Calculations on TiCoIr (space group Imma) (on the lattice of WCoIr) with PBEsol yield a mean density of states in a window of roughly ±0.2 eV centred on E<sub>F</sub> of 1.309 states/eV per atom.

With PBEsol, we obtain for Mg<sub>4</sub>TeO<sub>7</sub> (space group #216) a volume of 13 Å^3/atom.

Calculations on CdCl2-type NiCl2 (space group R-3m) (-4.5% biaxial strain in the (0001) plane, other dimensions held) with LDA (remark: without LO-TO splitting) yield an ω<sub>max</sub>(Γ) of 301 1/cm.

With PBE, we obtain for LiAg2Al (space group P4/mmm) a formation energy per atom of -0.2 eV/atom.

With Tersoff (force field), we obtain for 21R-silicon carbide an incompressibility of 224 GPa. Experimentally, SiC (β (cubic), F-43m) has a bulk modulus of 224 GPa.

Calculations on intermetallic RuRh (space group #5) ((010) in-plane biaxial strain of +0.5%) with PBEsol yield a volume of 14 Å^3/atom.

Calculations on the lanthanum yttrium scandium oxide LaYSc<sub>2</sub>O<sub>6</sub> (space group #121) ((110) in-plane biaxial strain of +0.5%) with PBEsol yield a volume of 13 Å^3/atom.

With rev-vdW-DF2, we obtain for HfMoSe3Te (space group No. 156) a volume of 23 Å^3/atom.

Calculations on CsBaSb4 (space group Pm) (+1% biaxial strain in the (100) plane) with revPBE+D3(BJ) yield a volume of 39 Å^3/atom.

With HSE06@PBE, we obtain for the indium gallium aluminum phosphide InGaAlP<sub>3</sub> (space group #8) (under uniaxial strain of -4.5% in the [010] direction) a calculated minimum direct energy gap of 2.015 eV.

Calculations on a sheet of Ge2SeTe (+1% uniaxial strain in its plane, at right angles to a shortest lattice vector) with r²SCAN+rVV10 yield an electron affinity of 3.6 eV.

With PBEsol, we obtain for the tin lead silicide Sn<sub>2</sub>PbSi<sub>5</sub> (space group #35) a volume of 25 Å^3/atom.